First-principles data

rev-vdW-DF2 predicts that the band of the Si-O stretch of OH bonded to Hf and Si (one mode per cell) at the reacting site before the step O-H* + (O)2HfCl2* → (O)3HfCl* + HCl (earlier: HfCl4 binds at O-H and loses Cl as HCl, then the grafted group loses Cl as HCl to another O-H) on amorphous SiO2 surface model (OH coverage = 4.1 nm⁻²) (cell area 1.5 nm²) (remark: not checked against measurements; one small patch, and a learned potential made the glass) has an integrated IR absorption intensity per cell, polarised along the surface normal of 39 km/mol.